compound  space group  system  method  remark  result
zinc-blende AlAs  F-43m  vacancy of Al next to interstitial H, in its lowest form at each charge  DD-r²SCAN  the spin is unsure; not checked against measurements  Ω$_{rel}$ at q = 0 0.0 Å^3; slope of the defect formation energy versus biaxial strain in the (001) plane (tensile positive) for charge state 0 0 meV/%; lowest slope of formation energy vs. tensile strain among defect orientations, uniaxial stress along [110], charge 0 -13 meV/%; strain derivative of the defect formation energy for uniaxial stress along [110] (tensile strain positive), charge state 0, maximum over defect orientations 13 meV/%
amorphous multicomponent oxide with In, Ga and Zn cations in a mole ratio of 2:3:1  -  O atom (bonded to 1 In and 2 Ga; 2.84 Å from the defect) (the lower in coupling of 2 such) at an O vacancy holding two H (charge 0; as two H on metals; the missing O was bonded to 1 In and 2 Ga; nearest metals Ga at 1.8 Å, In at 2.2 Å, Ga at 2.4 Å, Ga at 3.4 Å and Ga at 3.8 Å)  LAK on r²SCAN geometries  such values missed their lab check; a learned potential made the glass  C_Q(¹⁷O) 4.11 MHz
amorphous InGaZnO4  -  reaction Zn-O + NH3 → Zn-NH2 + H-O of one molecule with one Zn-O bond, at one 1.97 Å bond picked as typical, with the attacked Zn bonded to 5 O, and the leaving O to 1 Ga, 1 Zn and 1 In at angles of 99° and 126° to the bond, in the product  r²SCAN+rVV10  a learned potential made the glass; other bonds change too; the attacked bond doesn't fully break  Zn–O distance (attacked atom to leaving atom) 2.09 Å; distance from the molecule-derived N to the attacked Zn site 2.04 Å; N–H distance (N from the molecule, H the transferred atom) 3.00 Å; separation between the departing oxygen and the hydrogen being transferred 0.98 Å
unmodified NiAl (110) surface  -  ordered monolayer of the carboxylic acid C7H6O2 (R-COOH → RCOO* + ½ H2, R = phenyl)  rev-vdW-DF2  this kind of calculation missed its lab check  surface density that minimises the energy per molecule, of the two values 3.46 and 4.33 4.33 molecules/nm²
amorphous In-Zn-O with In:Zn = 1:1  -  In atom (bonded to 5 O at 2.09 to 2.24 Å), defect-free, melt-quenched sample 7  LAK on r²SCAN geometries  such values missed their lab check, which had only other elements; a learned potential made the glass  ¹¹⁵In C_Q 226 MHz
(0001) surface of β-Si$_{3}$N$_{4}$ bearing 6.0 NH$_{2}$ and 6.0 NH per square nanometer  -  band of the Si-N stretch of NH2 bonded to Si (3 modes per cell) at the reacting site before the step N-H* + Si(nPr)Cl3 → N-Si(nPr)Cl2* + HCl, A$_{cell}$ = 1.5 nm²  r²SCAN+rVV10  not checked against measurements  surface-normal component of the infrared intensity per cell 65 km/mol
amorphous Ga-Zn-O with Ga:Zn = 1:2  -  Zn atom (bonded to 4 O; 3.61 Å from the defect) at an O vacancy (charge +2; the missing O was bonded to 1 Ga and 3 Zn; nearest metals Zn at 2.3 Å, Zn at 2.4 Å, Zn at 2.7 Å, Ga at 3.0 Å and Ga at 3.5 Å)  LAK on r²SCAN geometries  such values missed their lab check; a learned potential made the glass  ⁶⁷Zn quadrupole coupling constant (C_Q) 3.2 MHz
the reaction Ti(N(CH3)2)3Cp(g) + 8 Al(CH3)2Cl(g) + 9/2 H2(g) → Al3Ti(s) + AlCp(g) + 4 Al(CH3)Cl2(g) + 3 HCN(g) + 15 CH4(g)  -  -  rev-vdW-DF2  this method missed its lab check, putting depositions too far uphill  ΔE$_{elec}$ of reaction -1.91 eV; reaction Gibbs energy at 200 °C with all gaseous species at partial pressures of 1 bar -6.73 eV; reaction Gibbs energy at 300 °C with all gaseous species at partial pressures of 1 bar -7.76 eV; reaction Gibbs energy at 400 °C with all gaseous species at partial pressures of 1 bar -8.75 eV
titanium diboride (TiB$_{2}$)  P6/mmm, #191  Cd$_{\mathrm{i}}$ migration  DFT (r2SCAN)  -  q$_{Bader}$(Cd) at the transition state -0.05 e; transition-state cadmium magnetic moment 0 μ_B; saddle-point relaxation volume 27.4 Å^3; minimum Cd-B distance at the transition state 2.07 Å; minimum Cd-Ti distance at the transition state 2.18 Å
amorphous In-Ga oxide (In:Ga = 2:1)  -  O atom (bonded to 3 In and 1 Ga; 3.31 Å from the defect) at an O vacancy (charge +2; the missing O was bonded to 4 In; nearest metals In at 2.2 Å, In at 2.3 Å, In at 2.3 Å, In at 2.5 Å and In at 3.6 Å)  DFT (r2SCAN)  such values missed their lab check; a learned potential made the glass; the sign means little, as η is near 1  C_Q(¹⁷O) 2.12 MHz; asymmetry η$_{Q}$ of the quadrupole coupling tensor 0.99
monoclinic hafnium dioxide  P2$_{1}$/c, #14  pair made of interstitial hydrogen and the hafnium vacancy, overall spin moment 1 μB when the defect charge is 0, 0 μB when it is -1  DFT (r2SCAN)  the host also self-traps holes; such energies were too low in their lab check  optical ionization energy (vertical) for hole detrapping from charge 0 2.37 eV
Sn_Zn defect near the interface between amorphous Al$_{2}$O$_{3}$ and the amorphous InGaZn$_{4}$O$_{7}$ beneath it  -  3-coordinated site (all O) in amorphous Al$_{2}$O$_{3}$, 0.3 Å away from interface 2  TASK  one site in one model; the same calculation in HSE06 missed its lab check  thermodynamic transition level ε(+2/0) relative to the valence band maximum of amorphous InGaZn$_{4}$O$_{7}$ 1.17 eV
ordered Hf$_{0.5}$Zr$_{0.5}$O$_{2}$  Pc, #7  pair made of the oxygen vacancy and a tungsten-for-hafnium substitution, polar orthorhombic phase, Hf and Zr in alternate (001) planes, charge -1, spin 1/2, on the O site with 1 Hf and 2 Zr at a mean 2.11 Å, about C1 symmetry, nucleus: Zr with 7 O at 2.03 to 2.32 Å, 3.44 Å from the atom with the most spin  PBEsol on HSE06 geometries  this charge is never the stable one; the ground state is unsure  Voronoi spin population of the atom 0.013 electrons
Gd-doped polar orthorhombic HfO$_{2}$ (Pca2₁) with Gd on 6.25% of cation sites and charge-compensating vacancies on 1.56% of O sites  -  (001) thin film, in-plane biaxial strain +2%, one Hf$_{30}$Gd$_{2}$O$_{63}$ quasirandom supercell, homogeneous ferroelectric switching with the path passing through the tetragonal polymorph  DFT-LDA  not checked against measurements; the tetragonal structure is distorted  activation barrier for ferroelectric switching 60.1 meV per formula unit; end-point energy difference of the switching path (final minus initial) at fixed dopant arrangement 19.0 meV per formula unit; half of the polarisation reversal 2P_s along the c-axis 46.1 μC cm⁻²
unmodified AlN (10-10) surface  -  ordered monolayer of the carboxylic acid C7HF5O2 (R-COOH → RCOO* + H*, R = pentafluorophenyl, H* on a surface anion), 2-molecule cell, 4.32 molecules/nm²  rev-vdW-DF2  -  number of adsorbate–surface bonds averaged over the molecules 1.5 per molecule; average O(molecule)–Al(surface) bond distance 1.85 Å
pristine (100) facet of TiN  -  one impact of a neutral 25 eV Xe atom, normal incidence, aim offset 0.1 Å from the highest Ti atom, miss distances 0.10 Å from Ti at 0.2 Å depth and 0.10 Å from N at 2.2 Å depth, slab 0 K, depth below the host's highest atom, negative above  r²SCAN molecular dynamics  one trajectory, not a mean  slab kinetic energy at 1.3 fs 0.00 eV; slab kinetic energy at 11.6 fs 0.00 eV; slab kinetic energy at 22.3 fs 0.00 eV; slab kinetic energy at 33 fs 0.01 eV; slab kinetic energy at 44.1 fs 0.38 eV; slab kinetic energy at 51.8 fs 4.11 eV
W  Pm-3n  Zn migration by the interstitial mechanism  PBEsol on r²SCAN geometries  not checked against measurements; activation energies built on it missed their lab check  activation energy for migration in three dimensions 0.35 eV
elementary step SiH$_{2}$Cl$_{2}$* → SiH$_{2}$Cl* + Cl* on NiSi(111) (Ni/Si termination, CH$_{2}$CHCH$_{2}$ precoverage 1.7 nm⁻²)  -  lateral cell area: 1.16 nm²  harmonic transition-state theory on optB88-vdW//rev-vdW-DF2  the same calculation in rev-vdW-DF2 missed its lab check on clean surfaces' barriers; any barrier to entering the layer is left out; the saddle is mainly another motion than the bond's breaking  log10 γ (reaction probability per gas-phase collision with the surface, no blocking by the layer, 300 °C) -1.2
amorphous Ga-Zn-O with Ga:Zn = 5:1  -  O atom (bonded to 3 Ga; 3.35 Å from the defect) at interstitial H (charge +1; as a hydroxyl; nearest metals Ga at 2.4 Å, Zn at 2.5 Å, Ga at 3.0 Å, Ga at 3.1 Å and Ga at 3.2 Å)  DFT (r2SCAN)  such values missed their lab check; a learned potential made the glass  C_Q(¹⁷O) 4.26 MHz; asymmetry η$_{Q}$ of the quadrupole coupling tensor 0.34
amorphous In-Ga-O with In:Ga = 1:5  -  Ga atom (bonded to 4 O; to 5 O without the defect; 3.75 Å from the defect) at interstitial H (charge -1; as a hydroxyl; nearest metals Ga at 2.2 Å, Ga at 2.3 Å, In at 2.7 Å, Ga at 3.3 Å and Ga at 3.6 Å)  HSE06 on r²SCAN geometries  such values missed their lab check; a learned potential made the glass; the structure isn't a minimum in HSE06; it may ionize in a larger cell; metals trap two of the electrons, and in HSE06 such forms are almost never as stable as charge +1  ⁷¹Ga NMR quadrupolar coupling parameter C_Q 19.8 MHz
Ge(100)-(2×1), with one OH and one H on each dimer, and every OH on the same side of the row  -  C atom (in C11H24HfN3; bonded to 3 H and N; one of 6 alike) of reacted HfCp(NMe2)3 (turned into C11H24HfN3 (with H from the slab, on O)), coverage 0.78 per nm²  r²SCAN ΔSCF on r²SCAN+rVV10 geometries  not checked against measurements; other products may be lower  C 1s core-level shift (CLS) from the C site with 3 H and one N as bonded neighbors in gas-phase Hf(C5H5)(NMe2)3 -0.68 eV; initial-state C 1s binding-energy shift vs. C bound to 3 H and N in gas-phase CpHf(NMe2)3 0.46 eV; final-state contribution to the C 1s core-level shift relative to C bonded to 3 H and N in gas-phase HfCp(NMe2)3 -1.14 eV
reaction SiH$_{2}$Br$_{2}$* → SiH$_{2}$Br* + Br* on Si-terminated ZrSi$_{2}$(021) (axes c < a < b)  -  -  optB88-vdW//rev-vdW-DF2  not checked against measurements  energy change of the surface reaction, each species adsorbed on its own -1.62 eV
the reaction HCOOH* → HCO* + OH* on Ru(0001) precovered with 5.9 CO per nm²  -  1.02 nm² cell  harmonic transition-state theory on r²SCAN+rVV10//rev-vdW-DF2  the same calculation in rev-vdW-DF2 missed its lab check on clean surfaces' barriers; any barrier to entering the layer is left out  log10 γ (reaction probability per gas-phase collision with the surface, no blocking by the layer, 300 °C) 0.0
TaI$_{5}$ + SiHCl$_{3}$ → Ta(SiCl$_{3}$)I$_{4}$ + HI (silylation, gas phase)  -  -  ωB97X-D3(BJ)  -  entropy change from separated reactants to the transition state on the singlet potential energy surface at 298 K and 1 bar -186.9 J/(mol K); zero-point vibrational energy contribution to the enthalpy of activation from separated reactants along the singlet path -4.7 kJ/mol
C5H5 on Rh(100)  -  -  RPBE//rev-vdW-DF2  the same calculation in rev-vdW-DF2 missed its lab check  formation energy ΔE$_{f}$ with respect to gaseous CH$_{4}$ and H$_{2}$ 5.10 eV
alpha-aluminium oxide  R-3c, #167  niobium-for-aluminum substitution, charge 0, spin 1, about C3 symmetry, nucleus: Nb with 6 O at 2.04 to 2.13 Å, part of the defect and with the most spin  r²SCAN on HSE06 geometries  transition-metal guests' couplings missed their lab check; the orbital term is left out, and may be large; in a test radical the isotropic part was over 25% off the all-electron value  anisotropic hyperfine constant b of ⁹³Nb (A∥ = a + 2b) -35.1 MHz
amorphous In-Ga-O with In:Ga = 3:1  -  O atom (neighbours In at 2.12 Å (which has 6 O), In at 2.17 Å (6 O), In at 2.20 Å (5 O), In at 2.24 Å (7 O)), sample 6, generated by quenching, no defect introduced, smeared by 1 eV, energy axis anchored to the peak position measured for ZnO  LAK with a full core hole on r²SCAN geometries  such values missed their lab check; a learned potential made the glass  X-ray absorption onset E$_{onset}$ at the O K edge (0.25 Mb criterion) 531.87 eV; normalized first moment of the O K-edge XAS spectrum over 528–548 eV 538.34 eV; photon energy of the 1st of 3 absorption maxima at the oxygen K edge 533.7 eV; position of the 2nd of 3 oxygen K-edge absorption peaks 538.2 eV; O K-edge absorption peak energy (3rd of 3 peaks) 540.0 eV
SrTiO$_{3}$ in the cubic Pm-3m structure with 6.25% of the Sr atoms replaced by Ce (1.0×10²¹ cm⁻³)  -  periodic dopants in charge state q = 0, undoped lattice parameters from r2SCAN, w/o SOC  LAK on r²SCAN geometries  not checked against measurements; forms that distort the whole host were lower  Fermi level relative to the conduction band minimum 0.151 eV
gaseous FeCp(NH2)  -  name: amido(cyclopentadienyl)iron  G0W0@ωB97X-D3(BJ)//ωB97X-D3(BJ)  not checked against measurements  binding energy of occupied level 25 counted down from the HOMO, degenerate levels counted once 18.0 eV; binding energy of occupied level 26 counted down from the HOMO, degenerate levels counted once 22.5 eV; binding energy of occupied level 27 counted down from the HOMO, degenerate levels counted once 25.1 eV; binding energy of occupied level 28 counted down from the HOMO, degenerate levels counted once 27.0 eV
gaseous butanol (BuOH)  -  C atom (bonded to 2 H and 2 C; C-C 1.52 Å), isolated molecular species  CCSD(T) with a fixed core hole on r²SCAN+rVV10 geometries  -  C 1s BE shift from C with 4 bonded H neighbors in CH$_{4}$ vapor -0.49 eV
an O vacancy with added 2 F near the interface of monoclinic HfO2(001) on amorphous SiO2  -  2.5 Å into the monoclinic HfO2 from interface 1  hybrid DFT (HSE06)  one site in one model; not checked against measurements  total binding energy with respect to 2 isolated F atoms (positive = stable), with the charge state held at +2 5.92 eV; total binding energy with respect to 2 isolated F atoms (positive = stable), with the charge state held at +1 8.60 eV; total binding energy with respect to 2 isolated F atoms (positive = stable), with the charge state held at 0 11.01 eV; binding energy (positive if bound) relative to 2 free F atoms (Fermi level at the VBM of monoclinic HfO2) 5.92 eV; binding energy (positive if bound) relative to 2 free F atoms (Fermi level at mid-gap of monoclinic HfO2) 9.64 eV; binding energy (positive if bound) relative to 2 free F atoms (Fermi level at the CBM of monoclinic HfO2) 10.23 eV
Rh(acac)(cod)(g) + H$_{2}$O$_{2}$(g) → Rh(OOH)(cod)(g) + Hacac(g)  -  Hacac: acetylacetone (enol), acac: acetylacetonate, cod: 1,5-cyclooctadiene  ωB97X-D3(BJ)  -  entropy of reaction at 298 K and 1 bar 28.7 J/(mol K); zero-point energy correction to the reaction enthalpy 0.3 kJ/mol